Calculated properties

r2SCAN molecular dynamics gives the recoil ejection of N from the surface of (0001) surface of ruthenium, initially bare, with 1.3 nitrogen atoms added per square nanometer (single recoil event of 6.583 eV, outermost N knocked outward at 0° to the surface normal, 3 N-Ru bonds to the substrate, 0.76 nm² supercell at 0 K) a vertical rise Δz of N at 5.9 fs of 0.53 Å, a vertical rise Δz of N at 13.69 fs of 1.05 Å, a vertical rise Δz of N at 26.27 fs of 1.57 Å, a vertical rise Δz of N at 42.99 fs of 2.05 Å and a vertical rise Δz of N at 65.45 fs of 2.54 Å.
HSE06 on r2SCAN geometries gives an O atom (bonded to 1 In, 1 Ga and 1 Zn at 1.83 to 2.15 Å) (the higher in coupling of 2 such) in amorphous InGaZnO₄ generated with a cooling rate of 3 K/ps (quenched sample no. 6, free of defects) (remark: such values missed their lab check; a learned potential made the glass) a ¹⁷O quadrupolar coupling constant C_Q of 5.62 MHz.
rev-vdW-DF2 predicts that the band of the S-H stretch of weakly hydrogen-bonded SH bonded to Ge (2 modes per cell) at the reacting site before the step S-H* + MoO2Cl2 → S-MoO2Cl* + HCl on Ge(100)-(2×1), with one SH and one H on each dimer, and every SH on the same side of the row (1.3 nm² cell) (remark: not checked against measurements) has an IR intensity per cell from the dynamic dipole normal to the surface of 0.2 km/mol.
DFT-r2SCAN gives a Zn atom (with a share of the trapped electrons; neighbours O at 1.93, 1.98 and 2.05 Å; nearest metal In at 2.56 Å; 2.19 Å from the defect) at an O vacancy holding one H (charge -1; as H on metal; the missing O was bonded to 2 In, 1 Ga and 1 Zn; nearest metals Ga at 2.1 Å, In at 2.2 Å, Zn at 2.2 Å, In at 2.4 Å and Zn at 3.2 Å) in amorphous In-Ga-Zn oxide (In:Ga:Zn = 1:3:2) (remark: a learned potential made the glass; it may ionize in a larger cell; metals trap two of the electrons, and in HSE06 such forms are almost never as stable as charge +1) a n_s(defect) − n_s(no defect) within the same atom's sphere of 0.10.
PBEsol on r2SCAN geometries predicts that Nb dissolved in tungsten disilicide (space group I4/mmm) (Δμ_i ≤ 0 and vacancy E_f ≥ 0 as the only bounds on the rich limits, no limits from other compounds) (remark: not checked against measurements; may not be converged with the cell's size; this route is in doubt) has a Q_int (equilibrium, W-rich, from the most stable site) of 10.04 eV and a Q_int (equilibrium, Si-rich, from the most stable site) of 11.38 eV.
rev-vdW-DF2 with HSE06 band edges predicts that Be on Ge's site in Ge4SeS3 (space group P-1) (an ordered alloy, on the 2i site with 3 S neighbours at a mean 2.44 Å, with the pure elements as reservoirs) (remark: a lower state may be missing; not checked against measurements) has a ΔH_f (E_F = E_VBM + E_g/2) of -0.64 eV and a favoured charge state with the Fermi energy at the middle of the band gap of 0.00 e.
BEEF-vdW on rev-vdW-DF2 geometries predicts that an ordered monolayer of the alkyne C12H5F17 (R-C≡CH → RCC* + ½ H2, R = 1H,1H,2H,2H-perfluorodecyl) on clean tantalum (110) surface (3.26 molecules/nm², 1 per cell) (remark: not checked against measurements) has a ΔE_rxn per molecule (vs uncoated surface + gas, negative if favourable) of -4.49 eV and a work function of the bare surface of 4.99 eV.
DFT-HSE06 predicts that a pair made of a phosphorus vacancy and a nitrogen-on-phosphorus substitution in zinc-blende indium phosphide (space group F4̄3m) (most favourable atomic arrangement for each defect charge) has a ΔE^f (q = -1, E_F = E_v, hydrostatic, ΔV/V_0 = -1.5%) of -325 meV, a ΔE^f (q = -1, E_F = E_v, hydrostatic, ΔV/V_0 = +1.5%) of 298 meV, a formation energy shift for q = -1 at E_F = E_V under -2% in-plane biaxial strain on (001), energetically preferred orientation of -832 meV, a formation energy shift for q = -1 at E_F = E_V under +2% in-plane biaxial strain on (001), energetically preferred orientation of 64 meV, a ΔE_form (-1% strain, uniaxial stress ∥ [110], q = -1, E_F at VBM, most stable orientation) of -231 meV and a ΔE_form (+1% strain, uniaxial stress ∥ [110], q = -1, E_F at VBM, most stable orientation) of 8 meV.
RPBE ΔSCF on r2SCAN+rVV10 geometries gives an O atom (bonded to H and Si, and to Rh of the surface) of intact adsorbed SiMe3(OH) on bare Rh(111) surface (coverage 1.01 × 10¹⁴ cm⁻²) (remark: not checked against measurements) a core-level O 1s binding-energy shift (relative to O bonded to H and Si in gaseous SiMe3(OH), after adding the adsorbate-free surface's work function) of -0.83 eV.
PBEsol ΔSCF on r2SCAN+rVV10 geometries predicts that an N atom (in a molecule with no bond to the surface; bonded to 2 H and N; accepting an H bond from O) of intact adsorbed MeNHNH2 on low-cristobalite SiO₂ (101) facet terminated by single silanols at 4.9/nm² (coverage 0.61 × 10¹⁴ cm⁻²) (remark: not checked against measurements) has a core-level N 1s binding-energy shift (relative to N bonded to 2 H and N in gaseous MeNHNH2) of 0.74 eV.
optB88-vdW//rev-vdW-DF2 predicts that Ti(N(CH3)2)2Cl2 adsorbed on Al-terminated Al3Ti(110) precovered with 7.1 CH3 per nm² (slab area 1.4 × 10⁻¹⁴ cm² per cell) (remark: the same calculation in rev-vdW-DF2 missed its lab check on clean surfaces; an adsorbed state may be short-lived; the layer has a lower arrangement that the search missed; the layer is metastable) has an adsorption energy E_ads (negative = bound) of -0.66 eV.
HSE06 on r2SCAN geometries gives an O atom (bonded to 4 In; 3.86 Å from the defect) at an O vacancy holding two H (charge 0; as two H on metals; the missing O was bonded to 1 In and 2 Zn; nearest metals Zn at 2.0 Å, In at 2.0 Å, Zn at 2.3 Å, In at 3.2 Å and Ga at 3.5 Å) in amorphous InGaZnO_x (In/Ga/Zn molar ratio 3/1/2) (remark: such values missed their lab check; a learned potential made the glass) a ¹⁷O quadrupolar coupling constant C_Q of 2.87 MHz.
PBEsol ΔSCF on r2SCAN geometries gives Be on Ga's site next to F on N's site in wurtzite GaN (space group P63mc) (charge -1, atom: F with 1 Be at 1.63 Å and 1 Ga at 1.97 Å, part of the defect) (remark: such values missed their lab check, which had only other elements) a ΔE_B(F 1s) relative to F_N (q = +2) of -2.37 eV.
r2SCAN+rVV10 + spin-orbit coupling predicts that complex of Ru_Mo and a nearby H adatom in unsupported monolayer 2H-MoS₂ (remark: such values missed their lab check) has a (0/+) charge transition level above the VBM of 0.79 eV, a (0/+) charge transition level below the CBM of 0.93 eV, a charge-state transition energy E(+1/0) on the absolute vacuum scale of -5.33 eV, a (-/0) charge transition level above the VBM of 1.64 eV, a (-/0) charge transition level below the CBM of 0.09 eV and a charge-state transition energy E(0/-1) on the absolute vacuum scale of -4.48 eV.
CCSD(T)//ωB97X-D3(BJ) predicts that gaseous LaCl2(OtBu) (name: (tert-butoxo)dichlorolanthanum) (remark: not checked against measurements) has an IE_v of 10.03 eV, an adiabatic ionization energy (AIE) of 9.21 eV, a vertical first electron affinity of 1.00 eV, an electron affinity (adiabatic) of 1.09 eV and a first VDE of the corresponding monoanion of 1.22 eV.
DFT-HSE06 gives Ta on Hf's site next to interstitial O in HfZrO4 (space group Pc) (polar orthorhombic phase, Hf and Zr in alternate (001) planes, charge -2, spin 1/2, about C1 symmetry, nucleus: O with 1 Ta at 2.03 Å, 1 Hf at 2.12 Å and 1 Zr at 2.18 Å, 2.03 Å from the atom with the most spin) a ¹⁷O isotropic hyperfine coupling constant of 0.42 MHz, an axial component of the ¹⁷O hyperfine tensor, (A∥ − A_iso)/2 of -4.90 MHz, an e²qQ/h for ¹⁷O of 2.47 MHz, a η of 0.33, a ∫(ρ↑ − ρ↓) dV over the atom's Voronoi cell of 0.045 electrons and a site-projected net spin of p character (PAW sphere) of 0.014 electrons.
DFT-r2SCAN gives an O atom (bonded to 3 Ga; 3.62 Å from the defect) at an O vacancy holding one H (charge -1; as H on metal; the missing O was bonded to 2 In and 2 Ga; nearest metals Ga at 1.8 Å, In at 2.4 Å, Ga at 2.5 Å, In at 3.1 Å and In at 3.3 Å) in amorphous InGaZnO_x (In/Ga/Zn molar ratio 2/3/1) (remark: not checked against measurements; a learned potential made the glass; it may ionize in a larger cell; metals trap two of the electrons, and in HSE06 such forms are almost never as stable as charge +1; without the cell's charged background, about 0.2 eV higher per unit of positive charge; with the core hole its sign may differ) an initial-state O 1s core-level shift (CLS) from the mean O binding energy in the defect-free film of 0.35 eV and an initial-state O 1s core-level shift (CLS) from the same atom's binding energy in the pristine structure of -0.32 eV.
PBEsol on r2SCAN geometries gives Mn migration by the vacancy mechanism in Ti3SiC2 (space group P63/mmc) (on Si's site, paired with a vacancy of Si) (remark: not checked against measurements) a solute–vacancy binding enthalpy at 0 K (positive when the pair is bound) of 0.01 eV.
PBEsol on rescaled r2SCAN geometries gives ditungsten nitride (space group I4₁/amd) (remark: not checked against measurements) a bulk ballistic G/A along [001] (T = 300 K) of 0.744 ×10¹⁵ S/m².
B3LYP-D4/C-PCM predicts that the second transition state in the aqueous cleavage of the Si-Si bond of Si(SiH₃)(OH)₂-SiH₃ (a cluster model of silicon) by HF₂⁻ (1 further explicit water, etchant at 1 mol/L, associative path; at this point: Si-Si breaks) has a Si–Si distance to the leaving group of 3.310 Å and an unsigned wavenumber of the imaginary mode of 61 cm^-1.
DFT-r2SCAN gives interstitial Cr in Ti5Si3 (space group P63/mcm) a local magnetic moment on Cr of 2.37 Bohr magnetons, a defect relaxation volume of 12.6 Å³ and a closest Cr-Ti contact of 2.19 Å.
r2SCAN on r2SCAN+rVV10 geometries predicts that 2H-MoS2 (P63/mmc) with Re on 3.12% of the Mo sites (5.8×10²⁰ cm⁻³) (bulk layered crystal, periodic array of neutral dopants, at the undoped r2SCAN+rVV10 lattice, no spin-orbit coupling) (remark: not checked against measurements) has an E_F relative to the CB edge (undoped host, rigid bands, equal number of added electrons) of 0.091 eV and a density of states at E_F with the host bands unperturbed and E_F shifted to give the same electron concentration of 1.3e+22 per eV per cm³.
PBE0-D3(BJ)/SMD//B3LYP-D4 gives the wet-etch step in which HF₂⁻(aq) breaks the Si-Si bond of Si(OH)₃-Si(SiH₃)₂GeH₃ (cluster model of SiGe) (1 M etchant, 3 more waters treated explicitly, associative channel) (remark: this method missed its lab check) a Gibbs energy change ΔG for forming the prereaction complex from the separated reactants at 25 °C of 1.2 kJ/mol, a ΔG at 25 °C from the separated reactants to the first transition state (Si–F bond formation with hydrogen transfer) of 44.3 kJ/mol, a Gibbs free energy of the first intermediate (adduct) relative to the separated reactants at 25 °C of 28.9 kJ/mol, a G(TS2) − G(separated reactants) for the Si–Si bond-breaking step at 25 °C of 31.8 kJ/mol, a relative Gibbs energy ΔG of INT2 (bond cleaved, incoming group bound to the central atom, 25 °C, separated reactants as zero) of 4.0 kJ/mol and a ΔG‡ for H transfer via TS3 measured from the separated reactants at 25 °C of 13.9 kJ/mol.
rev-vdW-DF2 with spin-orbit coupling gives parallel-stacked bilayer GaSe in the AbbA BccB configuration (P_⊥ = 1 GPa, sites bottom → top, anions uppercase) (remark: not checked against measurements) a VBM energy at 0.14 of the way from Γ to K, with the vacuum level above the slab set to zero of -5.584 eV, a layer 1 character of the valence-band maximum (bottom layer = 1) of 49 %, a layer 2 character of the valence-band maximum (bottom layer = 1) of 51 %, an E_C(Γ) − E_vac,top of -4.310 eV, a proportion of the conduction-band-edge state localised in layer 1 from the bottom of 50 % and a proportion of the conduction-band-edge state localised in layer 2 from the bottom of 50 %.